beta-Si3N4, pair made of a B atom occupying a Si lattice site and a C atom occupying a Si lattice site, charge +1, spin 1, about Cs symmetry, nucleus: Si with 4 N at 1.73 to 1.75 Å, 3.15 Å from the atom with the most spin, mean of 2 alike by DD-PBE0 on HSE06 geometries → N↑ − N↓ in the atom's Voronoi cell 0.001 electrons
Si, substitutional Ti, charge -1, spin 1/2, about D2d symmetry, nucleus: Si with 4 Si at 2.35 to 2.36 Å, 5.95 Å from the atom with the most spin, mean of 4 alike by PBEsol on HSE06 geometries (remark: sensitive to the k-mesh) → N↑ − N↓ in the atom's Voronoi cell 0.002 electrons
baddeleyite-type HfO2, pair made of a Sn atom occupying a Hf lattice site and an O monovacancy, charge -1, spin 1/2, on the O site with 3 Hf at a mean 2.08 Å, about C1 symmetry, nucleus: Sn with 3 O at 2.12 to 2.44 Å, part of the defect and with the most spin by DD-PBE0 on HSE06 geometries → N↑ − N↓ in the atom's Voronoi cell 0.377 electrons
InGaZnO4 (P2/m), pair made of a W atom occupying an In lattice site and a Ga monovacancy, Ga and Zn ordered in rows, charge +2, spin 1, on the In site with 6 O at a mean 2.19 Å, about C1 symmetry, nucleus: W with 7 O at 1.79 to 2.44 Å, part of the defect, 4.5 Å from the atom with the most spin by DD-PBE0 on HSE06 geometries → N↑ − N↓ in the atom's Voronoi cell 0.000 electrons
4H-SiC (P63mc), B on C's site next to N on C's site, 4H polytype, charge +1, spin 1/2, on the hexagonal site of C and the quasi-cubic site of C, about C1 symmetry, nucleus: Si with 3 C at 1.89 to 1.90 Å and 1 B at 1.92 Å, 1.92 Å from the atom with the most spin by DD-PBE0 on HSE06 geometries → N↑ − N↓ in the atom's Voronoi cell 0.004 electrons
InP, P self-interstitial, charge 0, spin 1/2, about Cs symmetry, nucleus: In with 4 P at 2.52 to 2.57 Å, 4.12 Å from the atom with the most spin by DD-PBE0 on HSE06 geometries → N↑ − N↓ in the atom's Voronoi cell 0.006 electrons
alpha-quartz SiO2, pair made of a C atom occupying a Si lattice site and a F atom occupying an O lattice site, charge 0, spin 1/2, about C1 symmetry, nucleus: Si with 4 O at 1.61 to 1.64 Å, 2.66 Å from the atom with the most spin by PBEsol on HSE06 geometries → N↑ − N↓ in the atom's Voronoi cell 0.006 electrons
wurtzite GaN (P63mc), Fe on Ga's site next to a vacancy of N, charge +2, spin 2, about Cs symmetry, nucleus: Fe with 3 N at 1.93 Å, part of the defect and with the most spin by HSE06 → N↑ − N↓ in the atom's Voronoi cell 3.753 electrons, site-projected net spin of s character (PAW sphere) 0.018 electrons, p-orbital spin population in the atom's PAW sphere 0.064 electrons, d-orbital spin population in the atom's PAW sphere 3.653 electrons
GaP, pair made of a Ga monovacancy and a P monovacancy, charge -3, spin 1/2, about Cs symmetry, nucleus: P with 4 Ga at 2.35 to 2.39 Å, 2.39 Å from the atom with the most spin, mean of 2 alike by r2SCAN on HSE06 geometries → N↑ − N↓ in the atom's Voronoi cell 0.058 electrons